Calculated properties

SrSc2ZrO6 [P21/c] by MACE-MPA-0 (machine-learned potential) → lowest zone-center optical phonon frequency (negative if imaginary) -65.64 cm-1
hexagonal WAs$_{2}$ [P6$_{2}$22, No. 180] by r²SCAN → calculated band gap E$_{g}$ 0.00 eV
Au7Ag3Sn2Bi3 [P3m1], at 3 GPa by TPSS → DOS near E$_{F}$ (about ±0.4 eV) 0.345 states/eV per atom
4H-Ag, (0001) in-plane biaxial strain of +2.4% by LDA → DOS near E$_{F}$ (about ±0.2 eV) 0.274 states/eV per atom, average v$_{F}$ 13.43 10⁵ m/s
rhombohedral AlGa$_{2}$LuO$_{6}$ [R3, No. 146] by revTPSS → reciprocal of the direction-averaged inverse hole effective mass 1.903 m_0
Hf2S2SeTe, sheet, +1.2% biaxial strain in its plane by GGA-PBE → VBM depth below vacuum 4.90 eV
GeGaSbTe$_{4}$, sheet by r²SCAN (remark: doubtful) → conduction band minimum below the vacuum level 5.08 eV
monoclinic NiFe$_{3}$P$_{4}$ [Cm, No. 8] by GGA-PBE → net magnetic moment μ 0.18 μB per atom
trigonal GeReSe$_{4}$ [P3m1, No. 156], under an applied pressure of 0.5 GPa by GGA-PBE → DOS near E$_{F}$ (about ±0.2 eV) 0.599 states/eV per atom, spin polarization near E$_{F}$ 62.15 %, largest local spin magnetic moment μ$_{spin}$ 0.656 Bohr magnetons
delta-MoN [P6$_{3}$mc, No. 186], ε$_{biax}$ = +2.25% in the (0001) plane, all other strains zero by LDA → mean NN distance 2.139 angstrom, smallest first-neighbour distance of nitrogen 2.127 angstrom, longest center-to-vertex distance in the N coordination polyhedron 2.222 angstrom
KSn4P3O12 [R3c], +1.2% biaxial strain in the (0001) plane by revTPSS (remark: doubtful: the result may have an error that comes from the set-up or the analysis) → conduction-band effective mass 1.40 m_0
trigonal NbWTaP$_{3}$ [P3m1, No. 156] by GGA-PBE (remark: doubtful: it includes the strain energy of another functional's geometry) → ΔH$_{f}$ -0.79 eV/atom